Calculated properties

compound & system & theory & remark & log10 of the uptake rate on Cu(111) over that on HfO2 (150 °C) \\
\hline
Cu(111) (clean) vs. a-HfO$_2$ (6.7 OH nm⁻²) & initial uptake of (cyclopentadienyl)tris(dimethylamido)hafnium after the inhibitor trimethoxy(propyl)silane (100 Pa; a layer with a one-molecule gap in each cell wherever it stays), precursor partial pressure 10 Pa & transition-state theory on optB88-vdW//r²SCAN+rVV10 (no better than guessing on published processes) & r2SCAN+rVV10 missed its lab check on sticking probabilities; first steps on ideal surfaces, not a film's selectivity; one patch of a glass that a learned potential made; this approach missed its lab check on selectivity & 12.4 \\